Task: estimate the r²SCAN+U result for Ba2CeUO6 (space group C2/m).
Answer: magnetic moment per atom 0.0 Bohr magnetons per atom

Task: estimate the r²SCAN+rVV10 result for KCuMnTe3 (space group P21/m).
Answer: magnetic moment per atom 0.5 Bohr magnetons per atom

Q: What does DFT-r2SCAN give for CuTi2O5 (space group C2/c)?
A: The magnetic moment per atom is 0.0 Bohr magnetons per atom.

Q: What does DFT-r2SCAN give for ordered TiIn0.75Ga0.25 (space group P4/mmm)?
A: The magnetic moment per atom is 0.0 Bohr magnetons per atom.